reaction Mo(C6H6)2(g) → Mo(s) + C6H6(g) + 3 C2H2(g) by CCSD(T) with measured sublimation enthalpies => reaction enthalpy ΔH at T = 298 K 4.62 eV
reaction Ti(CH3)2Cp2(g) + 5 Al(CH3)3(g) + 17/2 H2(g) → Al3Ti(s) + 2 AlCp(g) + 17 CH4(g) by ωB97M-V with measured sublimation enthalpies and rev-vdW-DF2's formation energy of the solid (remark: this method missed its lab check) => reaction enthalpy ΔH at T = 298 K -8.60 eV
reaction Ni(Me-amd)2(g) + 1/3 Si3H8(g) → NiSi(s) + 2 CH3NC(CH3)NCH2(g) + 7/3 H2(g), Me-amd: N,N'-dimethylacetamidinate by ωB97M-V with measured sublimation enthalpies and rev-vdW-DF2's formation energy of the solid (remark: this method missed its lab check) => reaction enthalpy ΔH at T = 298 K 0.09 eV
reaction Ti(N(CH3)2)3Cp(g) + 2/3 Si3H8(g) → TiSi2(s) + CpH(g) + 3 CH3NCH2(g) + 11/3 H2(g) by CCSD(T) with measured sublimation enthalpies and rev-vdW-DF2's formation energy of the solid => reaction enthalpy ΔH at T = 298 K 3.13 eV
the reaction Ni(Me-amd)2(g) → Ni(s) + CH3NC(CH3)NCH2(g) + CH3CHNCH3(g) + HCN(g) + H2(g), Me-amd: N,N'-dimethylacetamidinate by ωB97M-V with measured sublimation enthalpies (remark: this method missed its lab check) => reaction enthalpy ΔH at T = 298 K 1.62 eV
reaction Ir(hfac)(CO)2(g) + (CH3)2NNH2(g) → Ir(s) + 2 CF3CHO(g) + CH3NCH2(g) + HCN(g) + 2 CO(g) + 1/2 H2(g), hfac: hexafluoroacetylacetonate by ωB97M-V with measured sublimation enthalpies (remark: this method missed its lab check) => reaction enthalpy ΔH at T = 298 K 2.57 eV
reaction 1/2 [ScCl3]2(g) + 5/2 SiH2Cl2(g) → ScSi(s) + 3/2 SiHCl3(g) + 7/2 HCl(g) by ωB97M-V with measured sublimation enthalpies and rev-vdW-DF2's formation energy of the solid (remark: this method missed its lab check) => reaction enthalpy ΔH at T = 298 K 3.54 eV
reaction Cu(P(CH3)3)(acac)(g) + Al(CH3)3(g) → Cu(s) + Al(acac)(CH3)2(g) + P(CH3)3(g) + CH3(g), acac: acetylacetonate by CCSD(T) with measured sublimation enthalpies => reaction enthalpy ΔH at T = 298 K -0.41 eV
reaction MoH2Cp2(g) + 2 SiH4(g) → MoSi2(s) + 10/3 C2H2(g) + 10/3 CH4(g) by ωB97M-V with measured sublimation enthalpies and rev-vdW-DF2's formation energy of the solid (remark: this method missed its lab check) => reaction enthalpy ΔH at T = 298 K 0.58 eV
the reaction Ti(CH3)2Cp2(g) + SiH4(g) → TiSi(s) + 16/7 CpH(g) + 2 H2(g) + 4/7 CH4(g) by ωB97M-V with measured sublimation enthalpies and rev-vdW-DF2's formation energy of the solid (remark: this method missed its lab check) => reaction enthalpy ΔH at T = 298 K -0.01 eV
5 TiI4 (g) + 30 SiH2Cl2 (g) → Ti5Si3 (s) + 20 SiCl3I (g) + 16 H2 (g) + 7 SiH4 (g) by ωB97M-V with measured sublimation enthalpies and rev-vdW-DF2's formation energy of the solid (remark: this method missed its lab check) => reaction enthalpy ΔH at T = 298 K -3.32 eV
overall reaction WBr5(g) + (5/2) HCOOH(g) = W(s) + (5/2) CO2(g) + 5 HBr(g) by ωB97M(2) with measured sublimation enthalpies (remark: the same calculation in ωB97M-V missed its lab check) => reaction enthalpy ΔH at T = 298 K 0.29 eV